r²SCAN+rVV10 run on LaSbZr [P4/nmm] (remark: the magnetic order is undecided) finished: largest site-resolved magnetic moment = 0.22 μB, net magnetization = 0.09 T, magnitude of the spin polarisation of the Fermi-level density of states = 4 %, magnetic energy difference ΔE = E_other − EFM (lowest-energy other order) = 2 meV per magnetic atom
r²SCAN+rVV10 run on Mn2Be4As2Te3 [I-4m2] finished: net spin moment = 0.00 μ_B/atom